Within DD-PBE0 on HSE06 geometries, a substitutional O atom adjacent to a substitutional Ge atom (OC–GeC) in cubic diamond (carbon) (charge -1, spin 1/2, about C1 symmetry, nucleus: C with 3 C at 1.47 to 1.55 Å and 1 Ge at 2.24 Å, 2.94 Å from the atom with the most spin) is found to have an isotropic ¹³C hyperfine coupling a of 31.8 MHz, an axial ¹³C hyperfine coupling b (A∥ = a + 2b) of 5.36 MHz and a net spin on the atom (in its Voronoi cell) of 0.044 electrons.

A C-site vacancy adjacent to P at the Si position (VC–PSi) in 3C-silicon carbide (3C polytype, charge +2, spin 1/2, about C3v symmetry, nucleus: C with 4 Si at 1.84 to 1.91 Å, 4.87 Å from the atom with the most spin, mean of 3 alike) was studied in PBEsol on HSE06 geometries, where its isotropic ¹³C hyperfine coupling a equals 6.58 MHz, its axial ¹³C hyperfine coupling b (A∥ = a + 2b) equals 3.27 MHz and its net spin on the atom (in its Voronoi cell) equals 0.031 electrons.

Within hybrid DFT (HSE06), W at the Hf position adjacent to C at the O position (WHf–CO) in baddeleyite-type hafnium oxide (charge -1, spin 1/2, on the O site with 4 Hf at a mean 2.20 Å, about C1 symmetry, nucleus: C with 1 W at 1.85 Å and 3 Hf at 2.26 to 2.32 Å, part of the defect, 1.85 Å from the atom with the most spin) is found to have an isotropic ¹³C hyperfine coupling a of -12.5 MHz, an axial ¹³C hyperfine coupling b (A∥ = a + 2b) of 4.12 MHz, a net spin on the atom (in its Voronoi cell) of -0.055 electrons, a net s spin on the atom (in its PAW sphere) of -0.003 electrons and a net p spin on the atom (in its PAW sphere) of -0.037 electrons.

C on Al's site next to Ca on Al's site in α-Al2O3 (space group R-3c) (charge -3, spin 1/2, about C1 symmetry, nucleus: C with 2 O at 1.41 to 1.46 Å, 1 Al at 2.04 Å and 1 Ca at 2.75 Å, part of the defect and with the most spin) was studied in DD-PBE0 on HSE06 geometries, where its isotropic ¹³C hyperfine coupling a equals 322 MHz, its axial ¹³C hyperfine coupling b (A∥ = a + 2b) equals 84.8 MHz and its net spin on the atom (in its Voronoi cell) equals 0.745 electrons.

S at the O position adjacent to C at the Si position (SO–CSi) in α-quartz silica (space group P3_221) (charge +1, spin 1/2, about C1 symmetry, nucleus: C with 3 O at 1.28 Å, part of the defect, 2.71 Å from the atom with the most spin) was studied in DD-PBE0 on HSE06 geometries, where its isotropic ¹³C hyperfine coupling a equals 0.14 MHz, its axial ¹³C hyperfine coupling b (A∥ = a + 2b) equals 0.64 MHz and its net spin on the atom (in its Voronoi cell) equals -0.002 electrons.

Within r2SCAN on HSE06 geometries, Ta at the Hf position adjacent to C at the O position (TaHf–CO) in ordered Hf0.5Zr0.5O2 (space group Pc) (polar orthorhombic phase, Hf and Zr in alternate (001) planes, charge 0, spin 1/2, on the O site with 2 Hf and 1 Zr at a mean 2.11 Å, about C1 symmetry, nucleus: C with 1 Ta at 1.97 Å, 1 Hf at 2.23 Å and 1 Zr at 2.26 Å, part of the defect and with the most spin) (remark: this charge is never the stable one; in a test radical the isotropic part was over 25% off the all-electron value) is found to have an isotropic ¹³C hyperfine coupling a of 84.7 MHz and an axial ¹³C hyperfine coupling b (A∥ = a + 2b) of 55.2 MHz.